Computed values

According to RPBE//rev-vdW-DF2, the reaction Mo((CH3)3CN)2(N(CH3)2)2* → Mo((CH3)3CN)(N(CH3)2)2* + (CH3)3CN* on Mo(321) (remark: no saddle was found on the path) has an energy of the proposed path's top above the adsorbed reactant of 0.60 eV and an energy of the proposed path's top relative to the gas-phase reactant of -0.15 eV. At the r²SCAN on r²SCAN+rVV10 geometries level, one Ne atom in hydrogenated amorphous silicon nitride (SiN:H) with 20% H (modelled as Si44N62H26) (at one cell's bottleneck, in a ring of 6 Si and 6 N atoms, centred 1.18 Å from the nearest atom of the undisturbed glass, closest contact Ne to H 1.85 Å) (remark: not checked against measurements; the glass is a bond-switching model) shows a barrier to permeation (highest point of the easiest path through the glass, relative to the free gas) of 1.99 eV and a barrier to diffusion (highest point of the easiest path through the glass, relative to the lowest site) of 2.05 eV. According to DFT-HSE06, the point defect Ru(Ge) in zinc-blende Ge0.5Si0.5 has a distance from the Ru atom to its nearest neighbour, Si (charge 0) of 2.31 Å, a displacement of the Ru atom from the lattice site (charge 0) of 0.06 Å, a distance from the Ru atom to its nearest neighbour, Si (charge -1) of 2.28 Å and a displacement of the Ru atom from the lattice site (charge -1) of 0.13 Å. At the DFT (LDA) level, orthorhombic (oIII, Pca2_1) HfO2 with 1.56% of its oxygen sites left vacant without charge compensation ((001) film at -2% biaxial strain, Hf32O63 cell, uniform polarization reversal through the tetragonal structure) (remark: the same calculation in r2SCAN+rVV10 missed its lab check; real films switch at far lower fields) shows an intrinsic coercive field from the path's steepest slope (forward) of 19.4 MV/cm and an intrinsic coercive field from the path's steepest slope (backward) of 19.4 MV/cm. According to DFT-r2SCAN, an O atom (bonded to 1 In, 1 Ga and 1 Zn; 3.42 Å from the defect) at an O vacancy holding one H (charge -1; as H on metal; the missing O was bonded to 3 Ga; nearest metals Ga at 1.4 Å, In at 2.1 Å, Zn at 2.4 Å, Ga at 3.3 Å and Ga at 3.4 Å) in amorphous In-Ga-Zn oxide (In:Ga:Zn = 1:3:2) (remark: not checked against measurements; a learned potential made the glass; metals trap two of the electrons, and in HSE06 such forms are almost never as stable as charge +1; without the cell's charged background, about 0.2 eV higher per unit of positive charge; with the core hole its sign may differ) has an initial-state O 1s binding-energy shift (relative to its element's mean in the defect-free film) of -0.51 eV and an initial-state O 1s binding-energy shift (relative to the same atom without the defect) of -0.59 eV. According to DFT-r2SCAN, cleavage fracture on (100) planes in cubic CZr (space group Fm-3m, #225) (cut between atomic planes 2.36 Å apart, with Zr and C outermost on both sides) has a traction (at a rigid opening of 1.05 Å) of 18.2 GPa, a traction (at a rigid opening of 1.4 Å) of 11.8 GPa, a traction (at a rigid opening of 1.9 Å) of 5.83 GPa, a traction (at a rigid opening of 2.6 Å) of 2.11 GPa and a traction (at a rigid opening of 3.6 Å) of 0.52 GPa. At the r²SCAN-D4/SMD//B3LYP-D4 level, Si-Si bond oxidation by H2O2 in water (silicon cluster model Si(OH)3-SiH3) (2 further explicit waters, etchant at 1 mol/L, multistep oxidation) (remark: this method missed its lab check) shows a Gibbs energy of the reactant complex relative to the separated reactants (25 °C) of 13.6 kJ/mol, a Gibbs energy of the first intermediate relative to the separated reactants (adduct, 25 °C) of 62.4 kJ/mol, a Gibbs energy of the second intermediate relative to the separated reactants (adduct, 25 °C) of 47.5 kJ/mol, a Gibbs energy of the third transition state relative to the separated reactants (Si-O forms, Si-Si breaks, O-O breaks and H transfer, 25 °C) of 46.3 kJ/mol and a Gibbs energy of the product complex relative to the separated reactants (25 °C) of -532.0 kJ/mol. According to LAK on r²SCAN geometries, an O atom (bonded to 1 In, 1 Ga and 2 Zn at 1.92 to 2.13 Å) in amorphous InGaZnO4 (cooled at 3 K/ps) (defect-free, quenched sample 7) (remark: such values missed their lab check; a learned potential made the glass) has a quadrupole coupling C_Q of ¹⁷O of -2.10 MHz. According to r²SCAN-D4//ωB97X-D3(BJ), the gas-phase dissociative ionization e⁻ + GeMe3(iPr) → GeMe3⁺ + iPr + 2 e⁻ (remark: not checked against measurements) has a thermochemical threshold energy at 0 K of 9.18 eV. According to ωB97M-V/SMD//B3LYP-D4, the aqueous reaction SiF(NH2)2(NHSiH3) + H3PO4 → SiH3(NH2) + SiF(NH2)2(OP(O)(OH)2) (undissociated molecules at 1 mol/L in pure water, no explicit solvent) (remark: checked against only a few measurements) has a Gibbs energy of reaction at 25 °C of -40.1 kJ/mol and an electronic energy of reaction of -51.4 kJ/mol. According to r²SCAN+rVV10, perovskite PbTiO3 ((001) film at +2% biaxial strain, space group Amm2) (remark: not checked against measurements) has a strain energy relative to the stress-free cell of 53.3 meV per formula unit and a mean in-plane stress (positive if tensile) of 2.9 GPa. According to rev-vdW-DF2, AlMe3 adsorbed on bare β-Mo2N(001) (coverage 0.69 per nm², intact) (remark: the surface is metastable, as it has a lower form) has a shortest bond from adsorbate Al to surface Mo of 2.59 Å. At the rev-vdW-DF2 level, Ir(cyclo[C(CH2)CHCHCHCH]) adsorbed on Ir(211) (remark: this method missed its lab check) shows a formation energy (against Ir(s), CH4(g) and H2(g)) of 3.88 eV. At the PBEsol on r²SCAN geometries level, amorphous Ti38B25N37 with one Ti atom replaced by Ru (mean over sites) (remark: not checked against measurements; a learned potential made the glass; the electronic state varies in some hops; sites were chosen for an easy hop of the host's atom) shows a barrier to hop into a neighbouring Ti vacancy of 2.07 eV. At the PBEsol (partly with r²SCAN force constants) + T-matrix and Boltzmann transport level, a vacant As lattice site in AsIn (charge +1, no free-carrier scattering, 1e20 defects/cm³) (remark: the same calculation in r2SCAN missed its lab check on dopants that give free carriers; the defect's scattering is probably a little low; the host's gap nearly or wholly closes in this functional; a lower structure may have been missed; this charge state may not be the stable one) shows a reduction of the lattice thermal conductivity at 300 K of 67 % and an added thermal resistivity at 300 K of 97 m K/kW. According to PBE0-D3(BJ)//ωB97X-D3(BJ), the reaction ZrClBr(g) → ZrBr(g) + Cl(g) (remark: not checked against measurements; a ground state's spin is unsure) has a bond dissociation energy at 0 K of 5.25 eV. According to r²SCAN+rVV10, one N2 molecule in carbon-bridged OSG (SiCOH) with bridging CH2:O = 1:3 (model Si32C16O48H32) (at one cell's bottleneck, in a ring of 12 Si, 3 C and 9 O atoms, centred 1.72 Å from the nearest atom of the undisturbed glass, closest contact N to H 2.23 Å, at the transition state) (remark: the glass is a bond-switching model) has a Bader charge of the molecule of -0.02 e, a bond length in the molecule of 1.112 Å, a largest displacement of an atom of the glass of 0.73 Å and a strain energy of the glass of 0.17 eV. At the DFT-r2SCAN level, LuAu2In (space group Fm-3m) (r2SCAN structure) shows a product ρλ of resistivity and mean free path (constant mean free path) of 10.9 ×10⁻¹⁶ Ω m². At the a collision-limit estimate on CCSD(T)//PBE0-D3(BJ) level, the gas-phase reaction [ZrF4]2 → 2 ZrF4 (remark: not checked against measurements) shows a log10 of an upper bound on the high-pressure rate constant in s⁻¹ (200 °C) of 5.8, a log10 of an upper bound on the high-pressure rate constant in s⁻¹ (300 °C) of 7.9 and a log10 of an upper bound on the high-pressure rate constant in s⁻¹ (400 °C) of 9.3. At the RPBE//rev-vdW-DF2 level, the surface reaction Ta(NH2)Cl(ads) + H(ads) → Ta(NH2)(ads) + HCl(ads) on N-terminated ε-TaN(10-11) (remark: freeing the products takes more than this barrier; only an estimate, as no saddle converged; a reactant or product has no intact minimum) shows an activation barrier from the separately adsorbed reactants of 3.09 eV. At the r²SCAN on r²SCAN+rVV10 geometries level, a surface Ru atom (bonded to H and 9 Ru, and to Si of the adsorbate; 0.1 Å above the adsorbate-free surface's top heavy atom; one of 3 alike) beside the adsorbed product of the step SiH2* → SiH* + H* (earlier: SiH4 dissociates at its bond to H, then the fragment gives H to the face) on uncovered (0001) face of ruthenium (coverage 0.99 per nm²) (remark: one H had left the Si atom beforehand, which the equation doesn't show; the product may have lower forms) shows a Bader charge of Ru (ground state) of -0.20 e and a Bader charge of Ru (with the core hole, counting its charge) of -0.46 e. At the rev-vdW-DF2//r²SCAN+rVV10 level, the reaction GeH3SiH3(g) → GeH3* + SiH3* (dissociative adsorption) at two neighbouring rebonded atoms at a step's foot (bare Si and bare Si) on otherwise H-covered Si(001)-2×1 with rebonded SB steps (4.73 nm² cell) (remark: not checked against measurements; other bonds change too; the product isn't quite the equation's) shows a reaction energy (from the separated reactants to the product) of -1.54 eV. According to rev-vdW-DF2 on r²SCAN+rVV10 geometries, one Mo adatom on unsupported graphene with a four-atom hole (a C and its three first neighbours) whose 6 dangling bonds are each passivated by one H (remark: the same calculation in r2SCAN+rVV10 missed its lab check; may not be converged) has an energy relative to the free atom (at the transition state for passing through) of -1.69 eV and an energy relative to an adatom on the pristine sheet (at the transition state for passing through) of -1.34 eV. At the LAK on r²SCAN geometries level, an O atom (bonded to 3 In at 2.08 to 2.11 Å) in amorphous In-Ga oxide (In:Ga = 2:1) (defect-free, quenched sample 2) (remark: such values missed their lab check; a learned potential made the glass) shows a quadrupole coupling C_Q of ¹⁷O of 3.88 MHz. According to r²SCAN on r²SCAN+rVV10 geometries, a freestanding (100)-oriented Hf0.5Zr0.5O2 thin film 6 cation layers thick, cut from the ferroelectric orthorhombic Pca2_1 phase (polar axis c, Hf and Zr in alternate planes, with 1 H2O taken up on each face per 26 Å² cell) (remark: not checked against measurements; sensitive to the arrangement of H) has a vacuum level at the polarization's positive face minus that at its negative face of -0.21 eV. According to harmonic transition-state theory on optB88-vdW//rev-vdW-DF2, the surface reaction CH2C(CH)O(ads) + O(ads) → CH2C(C)O(ads) + OH(ads) on Rh(111) (remark: the same calculation in rev-vdW-DF2 missed its lab check on barriers) has a log10 of the forward rate constant in s⁻¹ (200 °C, per site at unit coverages) of -0.1, a log10 of the forward rate constant in s⁻¹ (300 °C, per site at unit coverages) of 2.2, a log10 of the forward rate constant in s⁻¹ (400 °C, per site at unit coverages) of 3.9 and a log10 of the backward rate constant in s⁻¹ (300 °C, per site at unit coverages) of 4.0. According to DFT-r2SCAN, tetragonal P42/nmc HfO2 with Ce substituting 18.8% of the cations (stress-free, one quasi-random Hf26Ce6O64 cell) (remark: the tetragonal cell is distorted, and is tetragonal only on average) has a shortest edge of the pseudocubic cell of 5.158 Å, a middle edge of the pseudocubic cell of 5.159 Å and a longest edge of the pseudocubic cell of 5.226 Å. At the rev-vdW-DF2 level, untwisted bilayer MoS2 with stacking sequence AbA-AbA (under a vertical pressure of 4 GPa, sites lettered from the bottom, anions in capitals) (remark: not checked against measurements; sensitive to the choice of valence shells) shows an energy (enthalpy) relative to AbA BcB stacking of 198.95 meV per unit cell and an interlayer spacing between the facing atomic planes of 3.281 Å. According to optB88-vdW//r²SCAN+rVV10, tricarbonyl(trimethylenemethane)ruthenium adsorbed on a full inhibitor layer of bis(dimethylamino)dimethylsilane (bound by SiMe2(NMe2)2 + H* → SiC4H12N* + C2H7N; 1.8 per nm²), less one molecule per cell, on amorphous Al2O3 with 7.2×10¹⁴ OH/cm² (1.11 nm² cell) (remark: not checked against measurements; one patch of a glass that a learned potential made; the slab has a lower form) has a molecular adsorption energy (negative if bound) of -0.97 eV. At the DFT-r2SCAN level, the O interstitial at an extrinsic (111) SF in cubic Cu (space group Fm-3m, #225) shows a Bader charge of O (on the lowest site in the fault) of -1.16 e, a distance from O to its nearest atom (on the lowest site in the fault) of 1.955 Å, a Bader charge of O (far from the fault) of -1.17 e, a distance from O to its nearest atom (far from the fault) of 1.963 Å and a relaxation volume (far from the fault) of 11.6 Å³. According to rev-vdW-DF2, AlMeCl2 adsorbed on bare C54-TiSi2(001) (coverage 0.64 per nm², intact) (remark: the thin slab distorts; the surface is metastable, as it has a lower form; at best metastable, as a reacted form is lower in r2SCAN+rVV10) has a shortest bond from adsorbate Cl to surface Ti of 2.53 Å. According to scalar-relativistic MP2, an isolated pair of neutral Ni and Zn atoms (lowest electronic state found, relative to the separate atoms) (remark: not checked against measurements; far from CCSD(T), as second order isn't enough) has an interaction energy (1.4 Å apart) of 11.35 eV, an interaction energy (1.5 Å apart) of 6.119 eV, an interaction energy (1.6 Å apart) of 2.851 eV, an interaction energy (1.8 Å apart) of -0.369 eV and an interaction energy (2 Å apart) of -1.365 eV.